Simulation summary

At the DFT-r2SCAN level, a Ga atom (bonded to 4 O; 3.88 Å from the defect) at an O vacancy (charge 0; the missing O was bonded to 2 In and 1 Ga; nearest metals In at 2.2 Å, In at 2.3 Å, Ga at 2.9 Å, In at 3.0 Å and Zn at 3.4 Å) in amorphous InGaZnO_x (In/Ga/Zn molar ratio 2/3/1) (remark: not checked against measurements; a learned potential made the glass; it may ionize in a larger cell; with the core hole its sign may differ) shows a Ga 1s XPS binding energy shift (initial-state approximation) referenced to the mean of all Ga sites in the defect-free film of 0.22 eV and an initial-state contribution to the Ga 1s binding energy shift, referenced to the same atom with no defect present of 0.03 eV. At the DFT-r2SCAN level, an O vacancy near the interface of monoclinic HfO2(001) on amorphous SiO2 (6.2 Å into the amorphous SiO2 from interface 1, at a site bonded to 2 Si) (remark: one site in one model; includes a wider rearrangement of the stack; not converged with the cell's size; the same calculation in HSE06 missed its lab check) shows a thermodynamic transition level ε(+2/0) referenced to the valence band maximum of monoclinic HfO2 of 1.45 eV. According to PBEsol on rescaled r2SCAN geometries (VASP), Te on P's site at the coherent twin boundary on (111) in InP in F-43m (a rotation twin, charge +1, relative to its site in the bulk on the polar fault's lower-energy side) (remark: not checked against measurements; uncertain by about 0.005 eV from the potential step across the fault) has an E_seg (hexagonal stacking, 1.3 Å from the fault midplane toward the cation face) of -0.007 eV and a relative energy of the site in a cubic-stacked layer 2.1 Å from the fault centre towards the anion-terminated face of 0.009 eV. At the r2SCAN+rVV10//rev-vdW-DF2 level, the reaction Ti(N(CH3)2)Cl* → TiCl* + N(CH3)2* on Al-terminated γ-TiAl(110) (remark: the same calculation in rev-vdW-DF2 missed its lab check; the energy of spin polarization is rev-vdW-DF2's; the slab's lower magnetic state isn't used) shows a forward barrier Ea,fwd, referenced to the adsorbed reactant of 1.22 eV. At the scalar-relativistic ωB97M-V level, a neutral Li atom interacting with a neutral Te atom in vacuum (lowest electronic state found, head-on collision, by centre-of-mass energy) (remark: not checked against measurements) shows an internuclear separation at closest approach for E = 1000 eV of 0.337 angstrom and an internuclear separation at closest approach for E = 3000 eV of 0.2042 angstrom. At the scalar-relativistic CCSD(T) level, a neutral P atom interacting with a neutral Cl atom in vacuum (lowest electronic state found, head-on collision, by centre-of-mass energy) (remark: not checked against measurements) shows an internuclear separation at closest approach for E = 1 eV of 1.567 angstrom, an internuclear separation at closest approach for E = 3 eV of 1.504 angstrom, an internuclear separation at closest approach for E = 10 eV of 1.369 angstrom, an internuclear separation at closest approach for E = 30 eV of 1.184 angstrom, an internuclear separation at closest approach for E = 100 eV of 0.926 angstrom and an internuclear separation at closest approach for E = 300 eV of 0.651 angstrom. According to HSE06 at r2SCAN's lattice, a C substitutional on O complexed with a W substitutional on Hf (C_O–W_Hf) in monoclinic HfO2 in P2_1/c (charge -1, at a 4-fold site of O, C1 symmetry, local vibrational mode: the only one, mainly a stretch of W-C) (remark: its lab check passed, but had no case like this) has a harmonic wavenumber of 1000 1/cm. At the ωB97M(2)//PBE0-D3(BJ) level, the gas-phase reaction BaF2 → BaF + F (remark: not checked against measurements) shows a ΔH_diss(298 K) of the bond of 574.2 kJ/mol. According to DFT-r2SCAN, P≡Si3 in place of •Si≡Si3 near the (001) Si/HfO2 interface (0.6 Å into the Si from interface 1, the upper (001) face of Si against HfO2) (remark: one site in one model; shallow levels aren't counted) has a thermodynamically stable charge state across the entire band gap of Si of 0.00 e. At the DFT-r2SCAN level, an excess Co atom in a SiC:H dielectric with 42% H (charge +2, mean over cells' lowest sites) (remark: this method missed its lab check; the glass is a bond-switching model; charge or spin leaves the guest in some cells) shows a minimum interatomic distance to Co of 1.57 angstrom. At the harmonic transition-state theory on r2SCAN+rVV10//rev-vdW-DF2 level, the loss of one H atom from adsorbed CH2NC(CH3)NC to the Co(0001) surface, leaving CHNC(CH3)NC* and H* (remark: the same calculation in rev-vdW-DF2 missed its lab check on barriers; its magnetic state may differ from rev-vdW-DF2's) shows a log10 of the forward rate coefficient in s⁻¹ at 200 °C of 8.5, a log10 of the forward rate coefficient in s⁻¹ at 300 °C of 9.3, a log10 of the forward rate coefficient in s⁻¹ at 400 °C of 9.9 and a 300 °C reverse rate constant per site at unit coverages, log10(k/s⁻¹) of 8.6. At the ωB97M-V//PBE0-D3(BJ) level, the gas-phase reaction IrCp(CO)(N2) → IrCp(N2) + CO (remark: not checked against measurements) shows a ΔH_diss(298 K) of the bond of 255.5 kJ/mol, a Gibbs free energy of reaction at 298 K and 1 bar of 207 kJ/mol, a Gibbs free energy of reaction at 500 K and 1 bar of 174 kJ/mol and a Gibbs free energy of reaction at 700 K and 1 bar of 141 kJ/mol. According to scalar-relativistic r2SCAN, a neutral K atom interacting with a neutral Nb atom in vacuum (lowest electronic state found, spin-unrestricted) has an expectation value of the total spin-squared operator S² at r = 0.6 Å of 2.01, an expectation value of the total spin-squared operator S² at r = 0.7 Å of 0.00, an expectation value of the total spin-squared operator S² at r = 0.8 Å of 2.01, an expectation value of the total spin-squared operator S² at r = 0.9 Å of 2.01, an expectation value of the total spin-squared operator S² at r = 1 Å of 2.01 and an expectation value of the total spin-squared operator S² at r = 1.1 Å of 6.00. According to r2SCAN-D4//ωB97X-D3(BJ), the electron-attachment-induced fragmentation of vapor-phase WO2F2 into WOF2⁻ and neutral O (remark: not checked against measurements) has a reaction threshold energy from thermochemistry at 0 K of 5.95 eV. According to DFT-r2SCAN, an O atom (bonded to 2 In and 2 Zn; 2.70 Å from the defect) at interstitial H (charge +1; as a hydroxyl; nearest metals Zn at 2.5 Å, Zn at 2.6 Å, In at 2.6 Å, In at 2.6 Å and In at 2.8 Å) in amorphous InGaZnO_x (In/Ga/Zn molar ratio 5/1/6) (remark: such values missed their lab check; a learned potential made the glass) has an oxygen-17 quadrupolar coupling C_Q of 2.28 MHz and an EFG asymmetry parameter η of 0.74. At the LDA on r2SCAN+rVV10 geometries level, a freestanding (001)-oriented tetragonal Hf0.5Zr0.5O2 (P42/nmc) thin film with a thickness of 6 cation layers (indexed on a 3.6 × 3.6 × 5.2 Å cell, Hf and Zr in alternate planes, with 1 HF taken up on each face per 26 Å² cell) (remark: not checked against measurements) shows an energy of the uncleaved crystal above the bulk monoclinic phase (space group P21/c) of 84.5 meV per cation. According to HSE06 + one-dimensional multiphonon theory, a vacancy of Si next to interstitial F in zinc-blende SiGe in F-43m (an ordered alloy, net spin 1 μB at charge 0 and 2 μB at charge -1) (remark: the same atoms are lower as another defect; the spin is unsure; from an extrapolated curve; other routes probably dominate; such values missed their lab check badly, and real capture can be far faster) has a σp (direct multiphonon, 150 K, q = -1) of 1.9e-24 cm², a σp (direct multiphonon, 450 K, q = -1) of 1.3e-18 cm², a hole capture coefficient Cp at 300 K by direct multiphonon capture, initial charge state -1 of 3e-13 cm³/s and a local Arrhenius activation energy of the cross-section for capturing a hole at charge -1, near 300 K of 0.31 eV. According to ωB97M-V//ωB97X-D3(BJ), gaseous Ru(OAc) (name: (acetato)ruthenium) has a Ru 4d character of the orbital vacated on vertical ionization of 96 % and an rms radius of the hole orbital for vertical ionization of 1.1 angstrom. At the ωB97M-V//ωB97X-D3(BJ) level, the gas-phase dissociative electron attachment e⁻ + Ga(vinyl) → Ga⁻ + C2H3 (remark: not checked against measurements; an atom's spin-orbit lowering may be too small) shows a reaction threshold energy from thermochemistry at 0 K of 2.86 eV. At the HISS level, an N dangling bond with three Ga back bonds close to the interface of Si3N4 on (1-100) GaN (1.0 Å into the GaN from interface 2, total charge 0, reaction: N• + H2 → N-H + H) (remark: one path at one site in one model; a doubtful saddle; no saddle lies above both ends; more than one step, with one saddle converged; not checked against measurements) shows an ETS relative to neutral DB + H2(g) of 1.06 eV. According to r2SCAN+rVV10, C adatom on a freestanding 2H-WS2 monolayer (remark: the same atoms are lower as another defect; not checked against measurements) has a binding energy of the free neutral atom to the sheet (positive if bound) of 1.76 eV. At the DFT-PBEsol level, the band of the antisymmetric Ge-H stretch of GeH3 bonded to Si (4 modes per cell) at the reacting site after the step Ge2H6(g) → GeH3* + GeH3* (at the two atoms of one dimer (bare Si and bare Si)) on otherwise H-covered Si(001)-2×1 (2.4 nm² cell) (remark: not checked against measurements; the product may have lower forms) shows an infrared intensity per cell for polarization perpendicular to the surface of 19 km/mol. At the r2SCAN+rVV10 level, atomic Cl adsorbed on bare WC(0001), ending in W (coverage 1.14 per nm²) shows a shortest bond length between an Cl atom of the adsorbate and an W atom of the surface of 2.49 angstrom. According to LAK on r2SCAN geometries, an O atom (bonded to 1 In, 1 Ga and 1 Zn; 2.97 Å from the defect) at interstitial H (charge -1; as a hydroxyl; nearest metals Zn at 2.5 Å, Zn at 2.5 Å, Ga at 2.7 Å, In at 2.9 Å and Ga at 3.0 Å) in a-InGaZnO4 (remark: such values missed their lab check; a learned potential made the glass; it may ionize in a larger cell; metals trap two of the electrons, and in HSE06 such forms are almost never as stable as charge +1) has an oxygen-17 quadrupolar coupling C_Q of 4.70 MHz.